{"formula": "cubic TiMnRhGe", "sg": "F-43m", "xc": "BEEF-vdW", "remark": "doubtful: it includes the strain energy of another functional's geometry", "ΔEf [eV atom⁻¹]": -0.54}